Calculated properties

## CaHg3Sn (I4mm), (103) surface
r²SCAN results
remark: perhaps lowered by a distortion
surface energy: 0.3 J/m²

## HfZr5C5(101) slab (C2/m, monoclinic)
r²SCAN results
surface energy: 1.8 J/m²